1. Mg14NbSn (Amm2): DFT (r2SCAN) net magnetic moment μ 0.0 μB per atom